DFT results

At the DFT (PBEsol) level, CrB-type vanadium monoboride (ε_biax = -1.2% in the (100) plane) shows a lowest optical phonon at the zone centre (negative if imaginary) of 297.7 cm⁻¹. According to GAM, In2Ga2BAs5 (space group I-4m2, tetragonal) has a lowest optical phonon at the zone centre (negative if imaginary) of 42.98 cm⁻¹.